crystal & system & theory & remark & result \\
\hline
SiO$_{2}$(101) (α-cristobalite), 4.9 nm⁻² single silanols + 2.5 nm⁻² added HF & one impact of a neutral 25 eV Ar atom, incident along the normal, aimed at a point 0.1 Å from the highest Si atom, on a line that passes 0.65 Å from F 0.4 Å above the top and 0.10 Å from Si 1.1 Å below the top, slab at 0 K, depths below the host's highest atom, negative above it & r²SCAN molecular dynamics & one trajectory, not a mean & projectile–nearest-atom separation at 64.2 fs 2.55 Å; projectile–nearest-atom separation at 104.7 fs 2.95 Å; projectile–nearest-atom separation at 148.2 fs 2.65 Å; projectile–nearest-atom separation at 193.2 fs 2.71 Å; projectile–nearest-atom separation at 238.2 fs 3.43 Å \\
reconstructed, unterminated β-Si$_{3}$N$_{4}$(0001) slab & one impact of a neutral 50 eV Ar atom, incident at 75° from the normal, on a line that passes 1.55 Å from N 0.5 Å below the top and 1.64 Å from Si 0.9 Å below the top, slab at 0 K, depths below the host's highest atom, negative above it & r²SCAN molecular dynamics & one trajectory, not a mean & projectile–nearest-atom separation at 25.9 fs 3.29 Å; projectile–nearest-atom separation at 30.1 fs 3.35 Å; projectile–nearest-atom separation at 52 fs 1.88 Å; projectile–nearest-atom separation at 74 fs 2.24 Å; projectile–nearest-atom separation at 97.4 fs 3.02 Å; projectile–nearest-atom separation at 125.3 fs 3.81 Å \\
clean TiN(100) surface & one impact of a neutral 50 eV Ar atom, incident along the normal, on a line that passes 1.08 Å from N at the top and 1.12 Å from Ti 0.2 Å below the top, slab at 0 K, depths below the host's highest atom, negative above it & r²SCAN molecular dynamics & one trajectory, not a mean & projectile–nearest-atom separation at 31.8 fs 1.82 Å; projectile–nearest-atom separation at 97.5 fs 2.34 Å; projectile–nearest-atom separation at 138 fs 2.98 Å; projectile–nearest-atom separation at 160.3 fs 3.45 Å; projectile–nearest-atom separation at 194.3 fs 4.58 Å \\